When a (1 0 1)-oriented surface of Cu₃Ba₂O₄Cl₂ in I4/mmm (top layer a half layer of Cu, then Ba) is calculated with DFT (r2SCAN), the surface energy is 0.9 J/m².
When a (1 1 0)-oriented surface of Bi₄O₇ in P-1 (top layer Bi, then O) is calculated with DFT (r2SCAN), the surface energy is 0.4 J/m².
When a (11-20)-oriented surface of InLaO₃ in P6₃/mmc (top layer InLaO3, then InLaO3) is calculated with DFT (r2SCAN), the surface energy is 1.0 J/m².
When a (1 0 1)-oriented surface of AgCsF₃ in I4/mcm (top layer a half layer of CsF, then F) is calculated with DFT (r2SCAN), the surface energy is 0.5 J/m².
We ran DFT (r2SCAN) on the (100) surface of Y3Co2Ge3 in Cmcm (ending in Y3Co2Ge3 over Y3Co2Ge3) and found that its surface energy is 1.6 J/m².
When a (0 0 1)-oriented surface of CuZr in P2₁/m (top layer Zr, then Cu) is calculated with DFT (r2SCAN), the surface energy is 1.6 J/m².
We ran DFT (r2SCAN) on a (0 1 0)-oriented surface of Ba₂GeO₄ in P2₁/c (top layer a half layer of Ba₂O₂, then Ba, 2 O, GeO, GeO, 2 O, Ba and Ba₂O₂) and found that its surface energy is 0.7 J/m².
We ran DFT (r2SCAN) on a (11-20)-oriented surface of AlMnNd₃S₇ in P6₃ (top layer Nd, then NdS₂) and found that its surface energy is 0.8 J/m².
We ran DFT (r2SCAN) on a (1 0 0)-oriented surface of SnAuMgLi in F-43m (top layer a half layer of MgSn, then LiAu) and found that its surface energy is 0.6 J/m².
When a (1 0 1)-oriented surface of Mn₂BaGe₂ in I4/mmm (top layer a half layer of Ba, then Mn) is calculated with DFT (r2SCAN), the surface energy is 1.1 J/m².
We ran DFT (r2SCAN) on a (1 0 0)-oriented surface of CuLa in Pnma (top layer La, then Cu) and found that its surface energy is 1.0 J/m².
When a (11-20)-oriented surface of PdSrTeO₆ in P312 (top layer 2 O, then O) is calculated with DFT (r2SCAN), the surface energy is 1.5 J/m².
We ran DFT (r2SCAN) on a (1 1 0)-oriented surface of MoP₄ in C2/c (top layer a half layer of P, then P) and found that its surface energy is 1.3 J/m².
When a (2 -2 1)-oriented surface of SnNa₄O₄ in P-1 (top layer NaO (out of SnNa4O4), then Na3SnO3 (out of SnNa4O4) and SnNa4O4) is calculated with DFT (r2SCAN), the surface energy is 0.8 J/m².
We ran r2SCAN+rVV10 on a (10-10)-oriented surface of wurtzite InSb (top layer InSb, then InSb) and found that its surface energy is 0.5 J/m².
When a (1 0 0)-oriented surface of FeMnCuS₄ in P4₁22 (top layer a half layer of S, then a half layer of Mn, a half layer of S and Cu₂MnFeS₄) is calculated with DFT (r2SCAN), the surface energy is 0.8 J/m².